{"compound": "InAsS4", "space_group": "I-4, #82", "method": "r2SCAN meta-GGA", "elastic Debye temperature [K]": 202.3}
{"compound": "Lu6O3N2", "space_group": "C2/m, #12", "method": "GGA-PBEsol", "energy of formation [eV per atom]": -2.3}
{"compound": "CuLa2O4", "space_group": "Cmce, #64", "method": "r2SCAN meta-GGA", "lattice constant a [Å]": 5.312, "lattice constant b [Å]": 13.12, "lattice constant c [Å]": 5.472, "density [g/cm³]": 7.059, "mean distance to the nearest neighbour [Å]": 2.149, "shortest distance from O to its first shell of neighbours [Å]": 1.911, "measured": "a = 3.807, c = 13.17 Å (distorted K2NiF4 type, pseudo-tetragonal cell, on the paper's own axes), density 7.03 g/cm³ (single crystal, annealed in N2)"}
{"compound": "Mo6Al7", "space_group": "R-3m", "system": "+1% uniaxial strain along [0001]", "method": "GGA-PBEsol", "density of states within about 0.4 eV of the Fermi level [states/eV per atom]": 0.574, "energy relative to the unstrained cell [meV/atom]": 1.466, "uniaxial stress, positive in tension [GPa]": 3.206}
{"compound": "Fe4EuCaSi4", "space_group": "Cmmm, #65", "system": "(010) in-plane biaxial strain of -2%", "method": "HSE06 hybrid DFT", "remark": "doubtful", "volume [Å³ per atom]": 17}
{"compound": "Ga4C3", "space_group": "R-3m, #166", "method": "SevenNet-0 (machine-learned potential)", "elastic constant C44 [GPa]": 60.40, "Poisson's ratio (Hill average)": 0.311, "longitudinal speed of sound in a polycrystal [km/s]": 6.566, "transverse speed of sound in a polycrystal [km/s]": 3.438, "elastic Debye temperature [K]": 487.9}
{"compound": "CuRhZr4", "space_group": "Cmmm, #65", "method": "GGA-PBEsol", "energy of formation [eV per atom]": -0.4}
{"compound": "BaSr4Y4", "space_group": "I4/mmm", "method": "GGA-PBEsol", "volume [Å³ per atom]": 40}
{"compound": "Sr4SbNBr2", "space_group": "P2_1/m, #11", "method": "vdW-DF3-opt2", "calculated smallest direct gap [eV]": 0.335}
{"compound": "Ta7Ti3", "space_group": "C2/m, #12", "method": "r2SCAN meta-GGA", "density [g/cm³]": 13.17, "mean distance to the nearest neighbour [Å]": 2.821, "lattice constant a [Å]": 13.97, "lattice constant b [Å]": 4.641, "lattice constant c [Å]": 5.701, "β of the conventional cell [°]": 106.0}
{"compound": "AlGa5YN7", "space_group": "R3m, #160", "system": "constrained to the YSc5AlN7 lattice", "method": "GGA-PBEsol", "mean electron mass [electron masses]": 0.24}
{"compound": "Ni2CoMgB", "space_group": "P4/mmm, #123", "method": "r2SCAN meta-GGA", "remark": "doubtful: the average over energy may be far from the value at the Fermi level itself, and can even change the other way", "density of states within about 0.2 eV of the Fermi level [states/eV per atom]": 0.353}
{"compound": "ZrPtGa", "space_group": "P-62m", "method": "MACE-MPA-0 (machine-learned potential)", "energy of formation [eV per atom]": -1.0}
{"compound": "MnCaF6", "space_group": "P312, #149", "method": "DD-RSH-CAM", "calculated band gap [eV]": 9.1}
{"compound": "CuSiO3", "space_group": "Pmma, #51", "system": "(001)-plane biaxial strain: -2.4%, cell clamped out of plane", "method": "PBE0", "remark": "not the ground state", "net moment [μB per atom]": 0.2}
{"compound": "Al2SrP2", "space_group": "P6_3/mmc, #194", "method": "r2SCAN meta-GGA", "calculated smallest direct gap [eV]": 1.714}